DFT-HSE06 predicts that the (011) surface of La4Ga2O9 (space group P21/c) (ending in 2 O (out of 3 O) over O, O, 2 Ga, 2 La, O (out of 3 O) and O, from the bulk band edges) has an ionisation energy of 7.19 eV.
DFT-HSE06 gives a (112̄) slab of Cu₃GaAl₂Se₆ (space group C2) (terminated by 3 Cu, with 3 Se, 3 Cu, 3 Se and Ga₂Al beneath, from the bulk band edges) an ionisation energy of 5.69 eV.
DFT-HSE06 gives a (010) slab of CsSbO₂ (space group C2/c) (Cs-terminated, with Sb beneath, from the bulk band edges) an ionisation energy of 4.05 eV.
DFT-HSE06 predicts that a (110) slab of BaMo(PO₄)₂ (space group P1̄) (O-terminated, with O beneath, from the bulk band edges) has an ionisation energy of 6.84 eV.
DFT-HSE06 predicts that a (001) slab of Ruddlesden–Popper Ba₃Zr₂O₇ (O-terminated, with Ba beneath, from the bulk band edges) has an ionisation energy of 4.69 eV.
DFT-HSE06 predicts that a (101̄4) slab of CoSn(BO₃)₂ (space group R3̄) (terminated by 2 O, with CoSnB₂O₂ beneath, from the bulk band edges) has an ionisation energy of 7.90 eV.
r2SCAN+rVV10 predicts that a (100) slab of CuIn₂AsTe₂ (space group I4̄m2) (CuIn₂AsTe₂-terminated, with CuIn₂AsTe₂ beneath, from the bulk band edges) has an ionisation energy of 4.71 eV.
DFT-HSE06 predicts that a (332) slab of CaZr(AsO₄)₂ (space group I4̄m2) (O-terminated, with O and 2 O beneath, from the bulk band edges) has an ionisation energy of 8.33 eV.
DFT-r2SCAN predicts that a (113̄) slab of double perovskite NaPr₂IrO₆ (O-terminated, with 2 O beneath, from the bulk band edges) (remark: 4f levels left out) has an ionisation energy of 4.50 eV.
DFT-r2SCAN gives a (201̄) slab of ordered Cu₂Hg₀.₆Zn₀.₄SnS₄ (space group C2) (S-terminated, with Zn beneath, from the bulk band edges) an ionisation energy of 5.59 eV.
DFT-HSE06 predicts that the (01-12) surface of Sr3(AsO4)2 (space group R-3m) (ending in O over Sr, O and As, from the bulk band edges) has an ionisation energy of 7.56 eV.
DFT-r2SCAN gives a (131) slab of α-FeP₄ (terminated by 7 P, with 5 P beneath, from the bulk band edges) an ionisation energy of 5.44 eV.
DFT-HSE06 gives the (0001) surface of ilmenite NiTiO3 (space group R-3) (ending in Ni over 3 O, from the bulk band edges) an ionisation energy of 6.33 eV.
DFT-r2SCAN predicts that the (001) surface of RhSiTe (space group P21/c) (ending in Te over Si, from the bulk band edges) has an ionisation energy of 5.13 eV.
DFT-r2SCAN gives a (101) slab of Cd₃O₂S (space group Cc) (Cd-terminated, with CdO₂S beneath, from the bulk band edges) an ionisation energy of 6.07 eV.
DFT-r2SCAN predicts that the (20-1) surface of BaBiBS4 (space group C2/m) (ending in Ba over S, from the bulk band edges) has an ionisation energy of 5.17 eV.